Relaxed structures from a DFT study of Si on C's site at the threading edge (a-type) dislocation in SiC (P63mc)

They can include metastable forms and reference structures, such as a clean host or a free molecule. Learned potentials proposed many of the starting structures, and made any amorphous part.

The defect in the dipole's cell (C239Si241, charge +1, net moment 1 μB), relaxed in r2SCAN:
480
Lattice="13.9724 -16.1839 0.0157 16.7774 16.1839 -0.0009 0 0 10.0766" pbc="T T T"
Si 3.019 -3.28 0.005
Si 8.904 -3.338 0.006
Si 9.937 -0.523 0.005
Si 4.061 2.116 0.008
Si 7.643 2.104 0.02
Si 16.906 2.381 0.015
Si 15.178 5.046 0.007
Si 18.183 5.101 0.01
Si 21.182 5.157 0.017
Si 16.627 7.718 0.004
Si 19.659 7.704 0.006
Si 18.185 10.33 0.002
Si 4.813 -0.777 0.075
Si 7.114 -0.806 0.11
C 5.963 -3.484 1.848
C 14.866 -13.962 1.897
C 10.442 -11.255 1.888
C 13.512 -11.267 1.895
C 16.641 -11.297 1.904
C 9.002 -8.609 1.883
C 12.047 -8.604 1.889
C 15.131 -8.567 1.895
C 18.244 -8.534 1.901
C 21.337 -8.515 1.904
C 7.484 -6.03 1.876
C 10.507 -5.97 1.884
C 13.537 -5.895 1.889
C 16.638 -5.792 1.891
C 19.774 -5.675 1.902
C 22.912 -5.735 1.893
C 8.908 -3.375 1.882
C 3.034 -3.276 1.887
C 11.852 -3.223 1.892
C 14.885 -3.143 1.89
C 24.656 -3.079 1.899
C 18.06 -2.923 1.893
C 21.422 -2.873 1.875
C 7.297 -0.763 1.935
C 4.684 -0.685 1.925
C 1.854 -0.496 1.872
C 10.023 -0.545 1.883
C 12.948 -0.446 1.886
C 26.59 -0.416 1.891
C 29.624 -0.446 1.893
C 15.913 -0.35 1.871
C 23.558 -0.318 1.882
C 4.118 2.102 1.895
C 7.499 2.062 1.902
C 10.755 2.219 1.892
C 13.839 2.314 1.883
C 25.523 2.301 1.881
C 28.541 2.251 1.889
C 16.804 2.407 1.89
C 19.671 2.399 1.868
C 22.606 2.443 1.868
C 5.823 4.833 1.889
C 8.972 4.899 1.898
C 12.092 4.983 1.892
C 15.148 5.039 1.891
C 24.197 5.002 1.881
C 18.158 5.066 1.886
C 21.165 5.062 1.89
C 22.719 7.61 1.881
C 10.472 7.683 1.888
C 13.568 7.696 1.888
C 16.623 7.697 1.887
C 19.658 7.661 1.883
C 21.207 10.195 1.875
C 18.191 10.312 1.884
C 12.074 10.383 1.883
C 15.155 10.365 1.885
C 16.838 13.022 1.886
C 13.793 13.056 1.885
Si 13.24 -14.86 2.523
Si 11.941 -12.159 2.523
Si 15.036 -12.176 2.52
Si 10.512 -9.494 2.523
Si 13.58 -9.483 2.522
Si 16.683 -9.474 2.521
Si 19.794 -9.488 2.521
Si 9.005 -6.871 2.522
Si 5.949 -6.847 2.522
Si 12.038 -6.836 2.521
Si 15.109 -6.758 2.519
Si 18.225 -6.673 2.518
Si 21.333 -6.65 2.522
Si 4.458 -4.266 2.515
Si 7.457 -4.31 2.514
Si 10.423 -4.218 2.519
Si 13.414 -4.112 2.519
Si 16.524 -3.961 2.518
Si 26.174 -4.018 2.527
Si 23.007 -3.919 2.524
Si 19.739 -3.775 2.525
Si 5.981 -1.781 2.51
Si 8.725 -1.628 2.519
Si 3.203 -1.512 2.532
Si 11.556 -1.437 2.518
Si 14.529 -1.364 2.514
Si 28.053 -1.353 2.526
Si 25.002 -1.311 2.522
Si 21.976 -1.137 2.532
Si 17.629 -1.013 2.477
Si 5.722 0.975 2.469
Si 9.268 1.176 2.503
Si 2.39 1.255 2.503
Si 12.407 1.325 2.513
Si 15.405 1.414 2.513
Si 23.984 1.443 2.522
Si 26.964 1.355 2.523
Si 4.219 3.924 2.498
Si 7.418 3.904 2.498
Si 10.582 4.025 2.51
Si 13.663 4.099 2.518
Si 25.669 4.069 2.522
Si 16.676 4.161 2.53
Si 19.658 4.194 2.529
Si 22.665 4.189 2.53
Si 8.929 6.737 2.512
Si 24.238 6.743 2.523
Si 12.035 6.783 2.516
Si 15.101 6.807 2.523
Si 18.138 6.813 2.526
Si 21.177 6.8 2.528
Si 19.676 9.392 2.523
Si 10.494 9.5 2.511
Si 13.602 9.478 2.516
Si 16.655 9.455 2.521
Si 15.283 12.136 2.517
Si 18.285 12.065 2.521
Si 17.091 14.799 2.514
Si 18.246 1.469 2.593
Si 21.143 1.622 2.558
C 5.959 -1.872 4.326
Si 20.774 -0.061 4.342
C 13.284 -14.867 4.423
C 11.96 -12.169 4.418
C 15.052 -12.182 4.421
C 10.518 -9.506 4.414
C 13.587 -9.495 4.418
C 16.689 -9.48 4.423
C 19.798 -9.505 4.429
C 5.95 -6.851 4.402
C 9.008 -6.883 4.405
C 12.035 -6.851 4.412
C 15.1 -6.78 4.418
C 18.227 -6.688 4.425
C 21.337 -6.664 4.429
C 4.452 -4.295 4.387
C 7.458 -4.34 4.39
C 10.417 -4.246 4.402
C 13.387 -4.132 4.412
C 16.487 -4.026 4.415
C 23.019 -3.957 4.434
C 26.197 -4.027 4.427
C 19.752 -3.774 4.427
C 8.748 -1.707 4.398
C 3.246 -1.536 4.405
C 11.506 -1.467 4.41
C 14.455 -1.393 4.407
C 28.108 -1.366 4.42
C 17.467 -1.266 4.383
C 22.094 -1.265 4.416
C 25.068 -1.323 4.414
C 5.667 1.056 4.415
C 9.245 1.176 4.42
C 2.426 1.257 4.414
C 12.361 1.313 4.418
C 27.004 1.343 4.417
C 15.382 1.384 4.418
C 24.003 1.415 4.413
C 21.146 1.708 4.409
C 4.223 3.93 4.408
C 7.41 3.876 4.412
C 10.57 4.012 4.414
C 13.65 4.079 4.418
C 25.68 4.053 4.416
C 16.661 4.159 4.425
C 22.681 4.195 4.408
C 19.663 4.258 4.405
C 8.925 6.72 4.415
C 24.245 6.743 4.408
C 12.033 6.769 4.416
C 15.097 6.8 4.416
C 18.128 6.819 4.409
C 21.184 6.812 4.405
C 19.673 9.383 4.401
C 10.5 9.482 4.416
C 13.61 9.47 4.413
C 16.66 9.451 4.408
C 15.307 12.126 4.408
C 18.302 12.054 4.4
C 17.142 14.781 4.409
C 18.28 1.596 4.478
Si 14.898 -13.969 5.045
Si 10.46 -11.263 5.044
Si 13.528 -11.278 5.041
Si 16.648 -11.306 5.037
Si 9.009 -8.612 5.043
Si 12.051 -8.615 5.041
Si 15.129 -8.584 5.038
Si 18.245 -8.556 5.04
Si 21.336 -8.538 5.042
Si 7.485 -6.042 5.041
Si 10.502 -5.986 5.041
Si 13.523 -5.912 5.038
Si 16.614 -5.834 5.034
Si 22.93 -5.773 5.044
Si 19.771 -5.711 5.036
Si 5.959 -3.53 5.045
Si 8.897 -3.429 5.046
Si 3.06 -3.291 5.034
Si 11.816 -3.241 5.037
Si 14.838 -3.164 5.034
Si 24.697 -3.093 5.044
Si 17.967 -3.024 5.019
Si 4.797 -0.705 5
Si 12.869 -0.467 5.043
Si 15.833 -0.39 5.035
Si 26.666 -0.427 5.045
Si 23.66 -0.344 5.048
Si 7.489 2.018 5.036
Si 4.119 2.114 5.019
Si 10.732 2.211 5.037
Si 28.58 2.242 5.045
Si 13.813 2.29 5.045
Si 25.558 2.289 5.049
Si 5.823 4.815 5.027
Si 8.964 4.872 5.025
Si 12.083 4.966 5.035
Si 15.131 5.032 5.047
Si 24.217 5.013 5.047
Si 21.184 5.096 5.041
Si 22.726 7.619 5.043
Si 10.476 7.661 5.031
Si 13.568 7.688 5.038
Si 16.618 7.701 5.042
Si 19.657 7.665 5.043
Si 21.206 10.186 5.04
Si 18.2 10.309 5.037
Si 12.089 10.372 5.033
Si 15.169 10.36 5.037
Si 13.834 13.049 5.031
Si 16.873 13.014 5.035
Si 21.488 -2.976 5.057
Si 7.268 -1.029 5.097
Si 9.947 -0.563 5.061
Si 1.934 -0.506 5.055
Si 29.693 -0.456 5.052
Si 18.656 -0.118 5.097
Si 16.761 2.414 5.082
Si 22.65 2.475 5.06
Si 19.691 2.571 5.082
Si 18.141 5.091 5.05
C 14.883 -13.964 6.939
C 10.451 -11.25 6.929
C 13.517 -11.267 6.931
C 16.638 -11.297 6.933
C 9.011 -8.589 6.923
C 12.047 -8.597 6.928
C 15.124 -8.577 6.932
C 18.242 -8.558 6.938
C 21.338 -8.533 6.941
C 7.489 -6.011 6.916
C 10.498 -5.952 6.922
C 13.524 -5.894 6.928
C 16.618 -5.833 6.933
C 19.761 -5.718 6.936
C 22.896 -5.729 6.944
C 5.958 -3.507 6.906
C 8.871 -3.357 6.912
C 3.051 -3.289 6.903
C 11.812 -3.219 6.921
C 14.853 -3.158 6.924
C 17.991 -3.059 6.916
C 24.63 -3.067 6.938
C 21.343 -2.862 6.94
C 5.137 -0.788 6.874
C 6.772 -0.811 6.887
C 2.054 -0.511 6.937
C 9.794 -0.549 6.938
C 12.847 -0.461 6.928
C 29.706 -0.453 6.939
C 15.876 -0.4 6.926
C 26.634 -0.421 6.934
C 18.865 -0.308 6.942
C 23.591 -0.337 6.916
C 4.118 2.119 6.923
C 7.579 2.094 6.934
C 10.78 2.234 6.933
C 28.562 2.248 6.933
C 13.856 2.302 6.935
C 25.536 2.299 6.932
C 22.634 2.524 6.915
C 19.74 2.56 6.935
C 5.834 4.809 6.929
C 8.991 4.909 6.921
C 12.103 4.99 6.927
C 15.158 5.033 6.935
C 24.213 5.039 6.925
C 18.161 5.101 6.928
C 21.185 5.147 6.912
C 10.475 7.688 6.927
C 13.573 7.703 6.928
C 16.622 7.714 6.925
C 19.655 7.691 6.918
C 22.729 7.651 6.918
C 21.204 10.209 6.913
C 18.194 10.325 6.917
C 12.071 10.394 6.926
C 15.161 10.377 6.923
C 16.865 13.025 6.918
C 13.804 13.061 6.92
C 16.84 2.368 6.961
Si 4.586 -2.498 7.545
Si 19.497 -2.075 7.526
Si 22.336 0.82 7.544
Si 7.389 5.786 7.55
Si 16.536 -13.103 7.566
Si 13.377 -13.044 7.565
Si 12.002 -10.367 7.563
Si 15.093 -10.38 7.561
Si 18.235 -10.417 7.562
Si 8.973 -10.322 7.566
Si 7.493 -7.725 7.564
Si 10.527 -7.707 7.562
Si 13.573 -7.685 7.56
Si 16.667 -7.655 7.559
Si 19.782 -7.594 7.56
Si 22.885 -7.583 7.566
Si 5.963 -5.191 7.563
Si 8.965 -5.103 7.565
Si 11.968 -5.004 7.558
Si 15.022 -4.956 7.555
Si 18.134 -4.87 7.55
Si 24.51 -4.868 7.561
Si 21.327 -4.769 7.56
Si 7.345 -2.551 7.568
Si 10.242 -2.331 7.561
Si 13.246 -2.25 7.555
Si 16.314 -2.186 7.551
Si 26.288 -2.194 7.563
Si 23.112 -2.087 7.559
Si 3.769 0.342 7.565
Si 8.082 0.339 7.584
Si 0.584 0.448 7.558
Si 11.215 0.456 7.566
Si 14.262 0.523 7.562
Si 25.199 0.538 7.568
Si 28.242 0.48 7.568
Si 17.254 0.6 7.592
Si 20.094 0.861 7.554
Si 5.842 2.935 7.566
Si 9.115 3.098 7.555
Si 12.26 3.199 7.56
Si 27.095 3.173 7.566
Si 15.297 3.262 7.582
Si 24.142 3.311 7.569
Si 18.239 3.375 7.583
Si 21.195 3.459 7.575
Si 10.517 5.867 7.553
Si 13.61 5.919 7.561
Si 22.719 5.94 7.567
Si 16.642 5.966 7.567
Si 19.662 5.978 7.568
Si 21.196 8.498 7.562
Si 12.029 8.596 7.554
Si 15.107 8.606 7.559
Si 18.151 8.582 7.56
Si 19.738 11.15 7.557
Si 13.653 11.281 7.552
Si 16.719 11.256 7.555
Si 18.439 13.898 7.554
Si 15.405 13.957 7.551
C 8.956 -10.322 9.448
C 7.492 -7.714 9.444
C 5.966 -5.161 9.434
C 8.98 -5.086 9.448
C 4.529 -2.483 9.427
C 7.403 -2.508 9.433
C 19.591 -2.1 9.43
C 3.58 0.372 9.433
C 8.28 0.38 9.44
C 0.483 0.462 9.441
C 11.329 0.481 9.447
C 14.364 0.543 9.447
C 22.045 0.816 9.439
C 24.101 3.304 9.44
C 18.289 3.366 9.449
C 21.187 3.483 9.445
C 22.715 5.946 9.445
C 19.666 5.987 9.447
C 21.199 8.506 9.443
C 18.148 8.587 9.448
C 19.724 11.156 9.446
C 13.635 11.29 9.449
C 16.702 11.265 9.449
C 18.388 13.911 9.445
C 15.354 13.966 9.446
C 16.505 -13.091 9.47
C 13.337 -13.034 9.46
C 11.986 -10.36 9.455
C 15.081 -10.371 9.463
C 18.235 -10.413 9.469
C 10.526 -7.701 9.45
C 13.573 -7.673 9.457
C 16.671 -7.644 9.462
C 19.782 -7.577 9.468
C 22.885 -7.572 9.468
C 11.984 -4.986 9.454
C 15.042 -4.939 9.454
C 18.15 -4.852 9.46
C 24.496 -4.858 9.462
C 21.331 -4.762 9.466
C 10.296 -2.305 9.45
C 13.304 -2.231 9.453
C 16.379 -2.169 9.453
C 26.236 -2.187 9.462
C 23.06 -2.088 9.46
C 25.066 0.546 9.456
C 28.154 0.49 9.457
C 17.417 0.612 9.472
C 20.412 0.834 9.456
C 5.846 2.898 9.464
C 9.149 3.118 9.463
C 12.302 3.217 9.455
C 27.052 3.181 9.451
C 15.347 3.276 9.461
C 7.39 5.794 9.457
C 10.529 5.881 9.456
C 13.625 5.929 9.455
C 16.659 5.965 9.452
C 12.028 8.606 9.452
C 15.106 8.612 9.451
Si 21.348 -2.904 10.046
Si 14.835 -13.957 10.083
Si 13.497 -11.258 10.081
Si 16.622 -11.291 10.083
Si 10.432 -11.24 10.081
Si 9.002 -8.582 10.081
Si 12.043 -8.588 10.079
Si 15.121 -8.566 10.079
Si 18.239 -8.551 10.079
Si 21.337 -8.524 10.082
Si 7.487 -5.989 10.081
Si 10.506 -5.943 10.079
Si 13.535 -5.879 10.076
Si 16.628 -5.816 10.073
Si 19.759 -5.717 10.078
Si 22.9 -5.731 10.072
Si 5.959 -3.443 10.063
Si 11.85 -3.198 10.08
Si 14.893 -3.136 10.074
Si 24.609 -3.058 10.076
Si 18.037 -3.03 10.07
Si 1.923 -0.498 10.067
Si 12.941 -0.44 10.078
Si 15.976 -0.378 10.076
Si 26.542 -0.408 10.081
Si 29.624 -0.442 10.084
Si 19.111 -0.335 10.052
Si 23.399 -0.304 10.076
Si 10.833 2.247 10.078
Si 13.907 2.317 10.076
Si 25.488 2.311 10.077
Si 28.515 2.257 10.08
Si 19.794 2.508 10.075
Si 22.573 2.503 10.07
Si 5.833 4.811 10.067
Si 9.005 4.923 10.075
Si 12.122 5.002 10.076
Si 24.193 5.037 10.081
Si 10.481 7.695 10.069
Si 13.577 7.712 10.075
Si 22.729 7.659 10.082
Si 21.209 10.23 10.079
Si 12.065 10.402 10.067
Si 15.152 10.384 10.074
Si 16.83 13.038 10.076
Si 13.774 13.072 10.07

The defect in the dipole's cell (C239Si241), relaxed in r2SCAN:
480
Lattice="13.9724 -16.1839 0.0157 16.7774 16.1839 -0.0009 0 0 10.0766" pbc="T T T"
Si 3.022 -3.279 0.005
Si 4.06 2.115 0.005
Si 7.645 2.102 0.017
Si 16.898 2.386 0.022
Si 19.776 2.491 0.016
Si 24.186 5.032 0.009
Si 15.173 5.052 0.01
Si 18.18 5.102 0.018
Si 21.176 5.151 0.026
Si 16.626 7.72 0.007
Si 19.658 7.704 0.01
Si 22.727 7.656 0.008
Si 21.211 10.23 0.004
Si 18.186 10.332 0.004
Si 4.818 -0.777 0.074
Si 7.12 -0.808 0.108
Si 19.063 -0.389 0.097
C 5.968 -3.483 1.848
C 14.862 -13.963 1.895
C 10.439 -11.256 1.889
C 13.509 -11.27 1.893
C 16.639 -11.3 1.901
C 9.001 -8.61 1.884
C 12.048 -8.605 1.888
C 15.13 -8.572 1.893
C 18.244 -8.543 1.897
C 21.34 -8.524 1.9
C 7.486 -6.03 1.876
C 10.511 -5.971 1.883
C 13.542 -5.895 1.886
C 16.639 -5.804 1.888
C 19.783 -5.696 1.897
C 22.913 -5.737 1.891
C 8.915 -3.378 1.88
C 3.038 -3.274 1.887
C 11.862 -3.224 1.889
C 14.904 -3.143 1.885
C 24.654 -3.079 1.897
C 18.084 -2.979 1.896
C 21.421 -2.878 1.872
C 7.307 -0.769 1.932
C 4.689 -0.684 1.924
C 1.856 -0.495 1.872
C 10.033 -0.548 1.88
C 12.966 -0.444 1.882
C 26.586 -0.416 1.892
C 29.623 -0.446 1.893
C 15.941 -0.331 1.853
C 23.551 -0.32 1.885
C 4.115 2.102 1.892
C 7.497 2.058 1.899
C 10.756 2.218 1.888
C 28.537 2.25 1.889
C 13.839 2.323 1.88
C 25.516 2.3 1.884
C 16.796 2.437 1.898
C 19.659 2.408 1.886
C 22.597 2.443 1.876
C 5.823 4.828 1.886
C 8.972 4.896 1.895
C 12.09 4.986 1.89
C 24.193 5.001 1.885
C 15.142 5.055 1.893
C 18.158 5.076 1.894
C 21.162 5.066 1.898
C 22.719 7.612 1.884
C 10.472 7.683 1.886
C 13.566 7.704 1.888
C 16.623 7.704 1.89
C 19.659 7.667 1.887
C 21.21 10.198 1.877
C 18.193 10.316 1.886
C 12.073 10.386 1.882
C 15.156 10.369 1.886
C 16.839 13.024 1.886
C 13.793 13.058 1.884
Si 17.745 -0.935 2.357
Si 13.235 -14.86 2.523
Si 11.937 -12.16 2.523
Si 15.033 -12.177 2.519
Si 10.511 -9.495 2.523
Si 13.58 -9.485 2.52
Si 16.683 -9.476 2.518
Si 19.796 -9.492 2.517
Si 9.009 -6.872 2.522
Si 5.951 -6.846 2.524
Si 12.044 -6.835 2.519
Si 15.114 -6.76 2.515
Si 18.229 -6.679 2.513
Si 21.335 -6.657 2.517
Si 4.462 -4.264 2.515
Si 7.463 -4.309 2.513
Si 10.434 -4.218 2.516
Si 13.431 -4.107 2.514
Si 16.552 -3.963 2.511
Si 26.17 -4.015 2.526
Si 23 -3.916 2.52
Si 19.732 -3.793 2.518
Si 5.988 -1.779 2.508
Si 8.736 -1.631 2.516
Si 3.208 -1.51 2.532
Si 11.575 -1.436 2.513
Si 14.57 -1.357 2.503
Si 28.049 -1.351 2.526
Si 24.993 -1.311 2.523
Si 21.957 -1.131 2.533
Si 5.716 0.98 2.468
Si 9.273 1.173 2.499
Si 2.388 1.256 2.501
Si 12.416 1.327 2.508
Si 15.415 1.422 2.505
Si 23.973 1.441 2.526
Si 26.957 1.354 2.524
Si 4.217 3.923 2.495
Si 7.419 3.902 2.495
Si 10.584 4.024 2.506
Si 13.664 4.104 2.515
Si 25.663 4.067 2.524
Si 16.67 4.173 2.534
Si 19.654 4.191 2.539
Si 22.658 4.187 2.536
Si 8.93 6.733 2.509
Si 24.237 6.741 2.525
Si 12.034 6.785 2.515
Si 15.099 6.815 2.524
Si 18.138 6.817 2.53
Si 21.176 6.8 2.533
Si 19.677 9.394 2.525
Si 10.492 9.502 2.509
Si 13.6 9.482 2.516
Si 16.656 9.459 2.523
Si 15.282 12.138 2.517
Si 18.287 12.067 2.521
Si 17.091 14.8 2.513
Si 18.225 1.481 2.636
Si 21.126 1.619 2.563
C 5.965 -1.87 4.325
C 17.487 -1.26 4.34
C 13.28 -14.867 4.423
C 11.957 -12.17 4.418
C 15.05 -12.183 4.419
C 10.518 -9.507 4.414
C 13.586 -9.497 4.416
C 16.689 -9.483 4.42
C 19.799 -9.508 4.426
C 9.011 -6.883 4.405
C 12.039 -6.852 4.41
C 5.952 -6.849 4.404
C 15.103 -6.783 4.415
C 18.23 -6.692 4.421
C 21.34 -6.67 4.425
C 4.455 -4.292 4.388
C 7.463 -4.339 4.39
C 10.424 -4.247 4.399
C 13.395 -4.132 4.408
C 16.493 -4.028 4.41
C 23.021 -3.957 4.43
C 26.196 -4.024 4.426
C 19.759 -3.785 4.422
C 8.758 -1.71 4.396
C 3.25 -1.533 4.405
C 11.516 -1.467 4.406
C 14.468 -1.392 4.398
C 28.105 -1.364 4.42
C 22.084 -1.263 4.417
C 25.062 -1.322 4.416
Si 20.758 -0.058 4.353
C 5.66 1.057 4.412
C 9.247 1.174 4.417
C 2.423 1.258 4.412
C 12.364 1.314 4.414
C 26.999 1.343 4.418
C 15.385 1.389 4.413
C 23.998 1.415 4.418
C 21.14 1.711 4.416
C 4.221 3.93 4.405
C 7.411 3.873 4.409
C 10.571 4.011 4.411
C 13.65 4.083 4.416
C 25.677 4.053 4.418
C 16.657 4.172 4.428
C 22.679 4.195 4.415
C 19.663 4.262 4.417
C 8.926 6.718 4.412
C 24.245 6.742 4.411
C 12.034 6.771 4.414
C 15.096 6.807 4.418
C 18.128 6.824 4.414
C 21.185 6.814 4.411
C 19.675 9.386 4.403
C 10.502 9.482 4.413
C 13.61 9.474 4.413
C 16.661 9.456 4.41
C 15.308 12.129 4.408
C 18.304 12.057 4.401
C 17.142 14.783 4.409
C 18.276 1.622 4.516
Si 14.895 -13.969 5.043
Si 10.456 -11.264 5.045
Si 13.525 -11.278 5.04
Si 16.647 -11.306 5.034
Si 9.009 -8.612 5.044
Si 12.052 -8.615 5.04
Si 15.13 -8.584 5.035
Si 18.246 -8.555 5.035
Si 21.338 -8.539 5.038
Si 7.487 -6.043 5.041
Si 10.507 -5.986 5.039
Si 13.529 -5.91 5.035
Si 16.618 -5.831 5.029
Si 22.93 -5.772 5.04
Si 19.774 -5.709 5.031
Si 5.964 -3.529 5.044
Si 8.904 -3.431 5.044
Si 3.063 -3.289 5.034
Si 11.826 -3.241 5.033
Si 14.851 -3.162 5.027
Si 24.693 -3.093 5.043
Si 17.971 -3.008 5
Si 4.803 -0.702 4.998
Si 12.885 -0.468 5.035
Si 15.86 -0.394 5.013
Si 26.659 -0.428 5.046
Si 7.493 2.016 5.033
Si 4.117 2.115 5.017
Si 10.737 2.209 5.033
Si 28.574 2.241 5.045
Si 13.82 2.29 5.041
Si 5.824 4.814 5.024
Si 8.966 4.87 5.022
Si 12.085 4.966 5.033
Si 15.13 5.038 5.05
Si 21.181 5.096 5.049
Si 22.726 7.619 5.046
Si 10.477 7.662 5.029
Si 13.568 7.692 5.038
Si 16.618 7.704 5.044
Si 19.657 7.666 5.047
Si 21.208 10.187 5.042
Si 18.202 10.311 5.039
Si 12.088 10.374 5.032
Si 15.169 10.363 5.037
Si 16.873 13.015 5.035
Si 13.832 13.05 5.031
Si 21.486 -2.978 5.054
Si 7.279 -1.035 5.096
Si 9.957 -0.565 5.056
Si 1.935 -0.506 5.054
Si 29.69 -0.456 5.051
Si 23.647 -0.346 5.051
Si 18.643 -0.11 5.102
Si 25.55 2.287 5.052
Si 16.757 2.427 5.093
Si 22.641 2.472 5.068
Si 19.687 2.575 5.107
Si 24.212 5.011 5.051
Si 18.139 5.094 5.057
C 14.88 -13.965 6.937
C 10.448 -11.252 6.931
C 13.514 -11.269 6.93
C 16.637 -11.3 6.93
C 9.011 -8.591 6.925
C 12.048 -8.598 6.927
C 15.124 -8.58 6.929
C 18.242 -8.562 6.934
C 21.339 -8.536 6.937
C 7.491 -6.012 6.916
C 10.501 -5.953 6.921
C 13.528 -5.894 6.925
C 16.62 -5.838 6.927
C 19.764 -5.723 6.931
C 22.898 -5.732 6.941
C 5.962 -3.507 6.906
C 8.876 -3.359 6.91
C 3.053 -3.288 6.904
C 11.818 -3.219 6.918
C 14.86 -3.156 6.919
C 17.994 -3.062 6.904
C 24.63 -3.067 6.937
C 21.349 -2.868 6.934
C 5.141 -0.788 6.872
C 6.777 -0.813 6.885
C 9.799 -0.55 6.934
C 2.054 -0.511 6.936
C 12.852 -0.461 6.921
C 29.703 -0.452 6.938
C 15.88 -0.397 6.914
C 26.63 -0.42 6.934
C 18.856 -0.312 6.949
C 23.582 -0.337 6.921
C 4.116 2.117 6.921
C 7.58 2.092 6.931
C 10.781 2.233 6.929
C 28.558 2.247 6.934
C 13.854 2.307 6.931
C 25.531 2.298 6.935
C 22.626 2.52 6.924
C 5.833 4.806 6.925
C 8.991 4.908 6.918
C 12.102 4.992 6.925
C 15.154 5.04 6.937
C 24.21 5.036 6.929
C 18.159 5.104 6.935
C 21.182 5.144 6.921
C 22.728 7.65 6.922
C 10.475 7.688 6.924
C 13.571 7.707 6.928
C 16.621 7.718 6.927
C 19.655 7.693 6.922
C 21.206 10.21 6.915
C 18.195 10.327 6.918
C 12.071 10.396 6.925
C 15.161 10.38 6.924
C 16.866 13.027 6.918
C 13.804 13.063 6.92
C 16.829 2.38 6.966
C 19.737 2.555 6.958
Si 18.137 -4.869 7.543
Si 4.59 -2.498 7.544
Si 16.327 -2.182 7.545
Si 19.493 -2.077 7.535
Si 7.39 5.784 7.546
Si 16.534 -13.104 7.564
Si 13.372 -13.046 7.564
Si 12 -10.368 7.562
Si 15.092 -10.381 7.559
Si 18.235 -10.418 7.559
Si 8.969 -10.325 7.568
Si 7.493 -7.727 7.565
Si 10.528 -7.708 7.562
Si 13.575 -7.684 7.557
Si 16.668 -7.656 7.555
Si 19.783 -7.595 7.556
Si 22.885 -7.583 7.563
Si 5.965 -5.191 7.563
Si 8.969 -5.104 7.564
Si 11.973 -5.003 7.556
Si 15.029 -4.953 7.551
Si 24.508 -4.867 7.56
Si 21.327 -4.768 7.557
Si 7.351 -2.552 7.566
Si 10.25 -2.332 7.558
Si 13.257 -2.249 7.551
Si 26.284 -2.194 7.562
Si 23.106 -2.089 7.558
Si 3.771 0.341 7.563
Si 8.089 0.337 7.581
Si 0.582 0.447 7.557
Si 11.224 0.455 7.562
Si 14.27 0.524 7.554
Si 25.189 0.536 7.57
Si 28.237 0.479 7.567
Si 17.249 0.61 7.599
Si 20.072 0.849 7.595
Si 22.315 0.813 7.556
Si 5.843 2.933 7.563
Si 9.118 3.097 7.552
Si 12.262 3.199 7.556
Si 27.088 3.171 7.567
Si 15.294 3.267 7.587
Si 24.133 3.306 7.574
Si 18.233 3.375 7.594
Si 21.187 3.453 7.59
Si 10.518 5.867 7.55
Si 13.608 5.922 7.562
Si 22.715 5.937 7.572
Si 16.64 5.967 7.571
Si 19.66 5.977 7.574
Si 21.196 8.498 7.565
Si 12.028 8.598 7.553
Si 15.106 8.609 7.56
Si 18.151 8.583 7.563
Si 19.74 11.151 7.558
Si 13.652 11.283 7.552
Si 16.719 11.257 7.556
Si 18.441 13.899 7.554
Si 15.404 13.958 7.551
C 7.491 -7.716 9.446
C 5.968 -5.161 9.435
C 8.983 -5.089 9.447
C 4.533 -2.483 9.427
C 7.408 -2.51 9.432
C 10.301 -2.308 9.447
C 13.312 -2.231 9.448
C 16.395 -2.169 9.448
C 19.605 -2.125 9.417
C 3.581 0.37 9.432
C 8.283 0.378 9.437
C 0.482 0.46 9.44
C 11.331 0.481 9.443
C 14.36 0.55 9.437
C 24.09 3.299 9.446
C 21.2 8.507 9.446
C 19.726 11.157 9.447
C 13.634 11.292 9.448
C 16.703 11.267 9.45
C 18.39 13.911 9.445
C 15.354 13.966 9.446
C 16.503 -13.095 9.467
C 13.333 -13.037 9.459
C 11.983 -10.362 9.455
C 15.079 -10.375 9.46
C 18.233 -10.419 9.466
C 8.952 -10.325 9.45
C 10.526 -7.703 9.45
C 13.574 -7.675 9.454
C 16.671 -7.652 9.458
C 19.783 -7.587 9.463
C 22.885 -7.575 9.465
C 11.988 -4.988 9.451
C 15.048 -4.94 9.45
C 18.153 -4.868 9.45
C 24.495 -4.858 9.46
C 21.334 -4.771 9.463
C 26.235 -2.187 9.462
C 23.058 -2.092 9.459
C 25.06 0.545 9.458
C 28.152 0.488 9.457
C 17.398 0.643 9.463
C 20.372 0.809 9.487
C 22.026 0.805 9.457
C 5.845 2.894 9.461
C 9.148 3.116 9.46
C 12.299 3.22 9.451
C 27.046 3.179 9.452
C 15.338 3.289 9.465
C 18.283 3.374 9.459
C 21.174 3.476 9.459
C 7.39 5.788 9.453
C 10.527 5.881 9.454
C 13.62 5.936 9.455
C 22.71 5.943 9.451
C 16.656 5.971 9.456
C 19.664 5.99 9.453
C 12.026 8.608 9.451
C 15.105 8.616 9.452
C 18.149 8.59 9.451
Si 21.333 -2.907 10.039
Si 14.832 -13.958 10.082
Si 13.495 -11.26 10.08
Si 16.621 -11.293 10.08
Si 10.428 -11.242 10.082
Si 9.001 -8.584 10.082
Si 12.044 -8.589 10.078
Si 15.121 -8.569 10.076
Si 18.24 -8.555 10.075
Si 21.337 -8.529 10.078
Si 7.49 -5.991 10.081
Si 10.511 -5.944 10.078
Si 13.542 -5.878 10.073
Si 16.633 -5.821 10.07
Si 19.761 -5.725 10.073
Si 22.897 -5.733 10.07
Si 5.964 -3.443 10.063
Si 8.911 -3.34 10.081
Si 11.861 -3.197 10.077
Si 14.91 -3.131 10.07
Si 24.603 -3.057 10.075
Si 18.057 -3.045 10.077
Si 1.924 -0.498 10.066
Si 9.945 -0.525 10.079
Si 12.952 -0.437 10.074
Si 15.987 -0.367 10.069
Si 26.536 -0.409 10.081
Si 29.622 -0.442 10.084
Si 23.386 -0.307 10.08
Si 10.836 2.246 10.074
Si 13.906 2.319 10.073
Si 25.478 2.308 10.08
Si 28.509 2.255 10.08
Si 22.557 2.493 10.079
Si 5.832 4.807 10.064
Si 9.005 4.921 10.072
Si 12.12 5.003 10.074
Si 10.479 7.695 10.067
Si 13.574 7.715 10.076
Si 12.062 10.404 10.066
Si 15.151 10.386 10.075
Si 16.831 13.039 10.076
Si 13.771 13.073 10.07
